Calculations on a surface Al atom (bonded to 3 O, and to F of the adsorbate; 0.3 Å above the adsorbate-free surface's top heavy atom) beside intact adsorbed ClF3 on clean (0001) face of Al<sub>2</sub>O<sub>3</sub> in the alpha phase (coverage 0.73 per nm²) with r²SCAN on r²SCAN+rVV10 geometries (remark: at best metastable, as a reacted form is lower) yield an initial-state Bader charge of Al (no core hole) of 2.48 e and a Bader charge on core-ionised Al, counting the hole's positive charge of 2.99 e.